Simulation summary

spin-polarized r²SCAN+rVV10 on geometries relaxed without spin predicts that a shorted capacitor of polar (Pca21) Hf0.5Zr0.5O2 (001) between O-ended RuO2(100) electrodes (8 cation planes thick, ordered alloy, rutile RuO2 strained to fit the film, abrupt single-domain model, polarization counted from cubic fluorite, with 1/2 O removed and 1/2 N added for each outermost cation at its top interface, polarized away from the top interface) (remark: not checked against measurements; an electrode reconstructed; an energy is sensitive to spin; the reference film became distorted at an interface; includes any change in the interface's reconstruction) has an energy change from the stoichiometric interface (relative to O2 and N2 at 0 K, uncorrected) of 2.64 eV per O replaced.
PBEsol on r²SCAN+rVV10 geometries gives ferroelectric orthorhombic (Pca2_1) Hf0.5Zr0.5O2(001) sandwiched between short-circuited Si-terminated CoSi2(001) electrodes (8 cation planes thick, ordered alloy, fluorite-type CoSi2 strained to fit the film, abrupt single-domain model, polarization counted from cubic fluorite, with 1/2 O removed and 1/2 F added for each outermost cation at its top interface, polarized toward the top interface) (remark: not checked against measurements; the electrode is strained by up to 5.1%; includes any change in the interface's reconstruction) an energy change from the stoichiometric interface (relative to O2 and F2 at 0 K, uncorrected) of 0.40 eV per O replaced.
PBEsol with a finer k-mesh on r²SCAN+rVV10 geometries gives a shorted capacitor of polar (Pca21) ZrO2 (001) between Mo(110) electrodes (8 cation planes thick, bcc Mo strained to fit the film, abrupt single-domain model, polarization counted from cubic fluorite, with 1/2 O removed and 1/2 N added for each outermost cation at its top interface, polarized away from the top interface) (remark: not checked against measurements; includes any change in the interface's reconstruction) an energy change from the stoichiometric interface (relative to O2 and N2 at 0 K, uncorrected) of 2.07 eV per O replaced.
PBEsol with a finer k-mesh on r²SCAN+rVV10 geometries gives a shorted capacitor of polar (Pca21) ZrO2 (001) between W(110) electrodes (8 cation planes thick, bcc W strained to fit the film, abrupt single-domain model, polarization counted from cubic fluorite, with 1/2 O removed and 1/2 F added for each outermost cation at its top interface, polarized toward the top interface) (remark: not checked against measurements; includes any change in the interface's reconstruction) an energy change from the stoichiometric interface (relative to O2 and F2 at 0 K, uncorrected) of 0.36 eV per O replaced.